At the HSE06 level, 6H-SiC [P63mc] (+1% biaxial strain in the (10-10) plane) shows a calculated band gap of 2.80 eV. In the lab, unstrained SiC (6H, P63mc) shows a band gap of 3.02 eV (298 K).
According to r²SCAN, HgCd4Se2Te3 [R3m, No. 160] has a mean electron mass of 0.05 electron masses.
At the r²SCAN-L level, Y2NS [P6_3/mmc, No. 194] shows a density of states within about 0.2 eV of the Fermi level of 0.363 states/eV per atom.
According to HISS, Sr3Ba3B2P2O6 [P-6m2, No. 187] has a calculated band gap of 3.03 eV.
At the r²SCAN level, SnHfSi2CGe3 [Cm, No. 8] (remark: without LO-TO splitting) shows a top optical phonon of 706 cm⁻¹.
According to PET-MAD-S 1.6 (machine-learned potential), GaGeP [P3m1] (remark: without LO-TO splitting) has a top optical phonon of 376 cm⁻¹.
At the AM05 level, Ni2Fe4TiHf5 [I4/mmm, No. 139] (remark: doubtful: it includes the strain energy of another functional's geometry) shows an energy of mixing from Hf3Fe2Ni and Ti3Fe2Ni in the P4/mmm structure of 7.377 meV/atom.
According to HISS, InCuHf2 [P4/mmm, No. 123] has a density of states within about 0.2 eV of the Fermi level of 0.395 states/eV per atom, a mean Fermi velocity of 3.194 10⁵ m/s, a shear modulus (Hill average) of 39.11 GPa, a Young's modulus (Hill average) of 105.8 GPa, an elastic constant C11 of 159.3 GPa and an elastic constant C12 of 88.60 GPa.